Calculated properties

According to r2SCAN, tetragonal Cs2CdMgI2Br4 in I4/mmm has a density of 4.535 g/cm³, a mean distance to the nearest neighbour of 2.978 Å, a lattice constant a of 7.792 Å, a lattice constant c of 11.77 Å and a mean distance from the Cd site to its 6 nearest neighbours of 2.859 Å. According to r2SCAN, tetragonal La2NiGa in P4/mmm has a density of 6.898 g/cm³, a mean distance to the nearest neighbour of 3.125 Å, a lattice constant a of 3.629 Å, a lattice constant c of 7.427 Å and a mean distance from the La site to its 14 nearest neighbours of 3.378 Å. According to PBEsol, cubic MgY2Zn in Fm-3m has a density of 4.648 g/cm³, a mean distance to the nearest neighbour of 3.143 Å, a lattice constant a of 7.258 Å and a mean distance from the Y site to its 8 nearest neighbours of 3.143 Å. According to r2SCAN, hexagonal TaRuGe in P-6m2 has a density of 12.87 g/cm³, a mean distance to the nearest neighbour of 2.594 Å, a lattice constant a of 4.264 Å, a lattice constant c of 2.906 Å and a mean distance from the Ta site to its 14 nearest neighbours of 2.866 Å. At the HSE06 level, NaRbSeO4 in I-4 shows a density of 2.691 g/cm³, a mean distance to the nearest neighbour of 1.915 Å, a lattice constant a of 6.057 Å, a lattice constant c of 8.460 Å and a mean distance from the Rb site to its 4 nearest neighbours of 2.897 Å. At the r2SCAN level, orthorhombic Nb2MoW in Imm2 shows a density of 11.58 g/cm³, a mean distance to the nearest neighbour of 2.786 Å, a mean distance from W to its 8 nearest neighbours of 2.788 Å and a mean distance from Mo to its 8 nearest neighbours of 2.788 Å. At the HSE06 level, monoclinic Sr4HfPbO8 in P2/m shows a density of 6.752 g/cm³, a mean distance to the nearest neighbour of 2.238 Å, a lattice constant a of 6.088 Å, a lattice constant b of 3.411 Å, a lattice constant c of 10.23 Å and a β of the conventional cell of 90.46 °. At the r2SCAN level, NiPtAu8 in P4/m shows a density of 18.33 g/cm³, a mean distance to the nearest neighbour of 2.812 Å, a lattice constant a of 6.400 Å, a lattice constant c of 4.047 Å, a mean distance from Pt to its 12 nearest neighbours of 2.882 Å and a mean distance from Ni to its 12 nearest neighbours of 2.823 Å.